Calculated properties

DFT (PBEsol) gives a neutral Zn-on-Hg antisite in Hg2ZnTe3 (space group C2) (24-atom cell) a mean outward shift of the defect site's first shell of neighbours of -0.189 Å and a largest shift of a host atom of 0.217 Å.
DFT (PBEsol) gives the neutral point defect Sc_Ga in ScInGa2O6 (space group P-3m1) (30-atom cell) a mean outward shift of the defect site's first shell of neighbours of 0.080 Å and a largest shift of a host atom of 0.091 Å.
DFT (PBEsol) predicts that the neutral point defect Co_Ag (next to 6 Ag, 3 Al and 3 Co) in CoAg2Al3 (space group P3m1) (24-atom cell) has a mean outward shift of the defect site's first shell of neighbours of -0.089 Å and a largest shift of a host atom of 0.266 Å.
DFT (PBE) gives a neutral Cl vacancy in Tl3ClBr2 (space group P-6m2) (under -2.4% of biaxial strain in the (0001) plane (on the ordered crystal's own axes), 24-atom cell) a mean outward shift of the defect site's first shell of neighbours of -0.079 Å and a largest shift of a host atom of 0.151 Å.
r2SCAN meta-GGA predicts that a neutral Cu vacancy in ThCu2Si2 (space group I4/mmm) (25-atom cell) has a mean outward shift of the defect site's first shell of neighbours of -0.051 Å and a largest shift of a host atom of 0.055 Å.
DFT (PBE) gives the neutral point defect v_N in θ-tantalum mononitride (space group P-6m2) (36-atom cell) a mean outward shift of the defect site's first shell of neighbours of 0.008 Å and a largest shift of a host atom of 0.010 Å.
PBE+D3(BJ) gives a neutral Pt vacancy in 1T-PtSe2 (space group P-3m1) (27-atom cell) (remark: doubtful: the cell, or its vacuum, may be too small for this result) a mean outward shift of the defect site's first shell of neighbours of 0.095 Å and a largest shift of a host atom of 0.321 Å.
PBE+D3(BJ) predicts that the neutral point defect v_Ta in TaMoS2Se2 (space group P3m1) (24-atom cell) has a mean outward shift of the defect site's first shell of neighbours of 0.020 Å and a largest shift of a host atom of 0.149 Å.
DFT (PBEsol) gives the neutral point defect Cd_Zn in Cd2ZnSTe2 (space group P3m1) (24-atom cell) a mean outward shift of the defect site's first shell of neighbours of 0.129 Å and a largest shift of a host atom of 0.195 Å.
DFT (PBEsol) gives a neutral Si vacancy (next to 9 Si, 3 Ti and 2 W) in TiWSi4 (space group F222) (36-atom cell) a mean outward shift of the defect site's first shell of neighbours of -0.045 Å and a largest shift of a host atom of 0.162 Å.
DFT (PBEsol) predicts that a neutral Au-on-Mg antisite in B2 MgAu (space group Pm-3m) (32-atom cell) has a mean outward shift of the defect site's first shell of neighbours of 0.059 Å and a largest shift of a host atom of 0.059 Å.
DFT (PBE) gives the neutral point defect v_Ru in RuIr (space group P4/mmm) (32-atom cell) a mean outward shift of the defect site's first shell of neighbours of -0.011 Å and a largest shift of a host atom of 0.017 Å.
r2SCAN meta-GGA gives the neutral point defect v_Si (site 3 of 6) in Si6Ge5Sn (space group P1) (24-atom cell) a mean outward shift of the defect site's first shell of neighbours of -0.217 Å and a largest shift of a host atom of 0.509 Å.
DFT (PBEsol) gives the neutral point defect v_H in sodium tetrahydroborate (NaBH4) (space group P42/nmc) (24-atom cell) a mean outward shift of the defect site's first shell of neighbours of 0.102 Å and a largest shift of a host atom of 0.155 Å.
DFT (PBEsol) gives the neutral point defect v_F in lithium fluoride (LiF) (54-atom cell) a mean outward shift of the defect site's first shell of neighbours of 0.042 Å and a largest shift of a host atom of 0.042 Å.
PBE+D3(BJ) predicts that a neutral Se vacancy (site 1 of 4) in TaWMo2Se8 (space group Pmm2) (24-atom cell) has a mean outward shift of the defect site's first shell of neighbours of -0.029 Å and a largest shift of a host atom of 0.043 Å.
DFT (PBE) gives the neutral point defect v_W in HfZrW4 (space group F-43m) (24-atom cell) a mean outward shift of the defect site's first shell of neighbours of -0.078 Å and a largest shift of a host atom of 0.088 Å.
DFT (PBE) gives the neutral point defect v_Si (site 2 of 6) in HfZr2TiSi8 (space group Cm) (24-atom cell) a mean outward shift of the defect site's first shell of neighbours of -0.062 Å and a largest shift of a host atom of 0.298 Å.
r2SCAN meta-GGA predicts that a neutral Cl-on-Pt antisite in Cs2PtCl3F3 (space group Fmm2) (36-atom cell) (remark: doubtful: the cell's symmetry or starting geometry may have kept it from a lower structure) has a mean outward shift of the defect site's first shell of neighbours of -0.125 Å and a largest shift of a host atom of 0.528 Å.
DFT (PBE) predicts that the neutral point defect N_C in Hf4CN3 (space group Pm-3m) (32-atom cell) has a mean outward shift of the defect site's first shell of neighbours of 0.026 Å and a largest shift of a host atom of 0.026 Å.
DFT (PBEsol) gives a neutral Zr vacancy in alpha-Zr (space group P63/mmc) (36-atom cell) a mean outward shift of the defect site's first shell of neighbours of -0.023 Å and a largest shift of a host atom of 0.041 Å.
DFT (PBE) predicts that the neutral point defect Si_Ti (site 3 of 3) in WTi3Si4 (space group Pmm2) (under -0.5% of biaxial strain in the (001) plane ({10-10} on the underlying hexagonal axes), 32-atom cell) has a mean outward shift of the defect site's first shell of neighbours of -0.021 Å and a largest shift of a host atom of 0.111 Å.
PBE+D3(BJ) predicts that a neutral Bi-on-Sb antisite (site 1 of 3) in BiSb3Se2Te4 (space group P1) (30-atom cell) has a mean outward shift of the defect site's first shell of neighbours of 0.058 Å and a largest shift of a host atom of 0.100 Å.
r2SCAN meta-GGA predicts that the neutral point defect v_Ge in zinc germanium dinitride (ZnGeN2) (space group R-3m) (28-atom cell) has a mean outward shift of the defect site's first shell of neighbours of 0.224 Å and a largest shift of a host atom of 0.225 Å.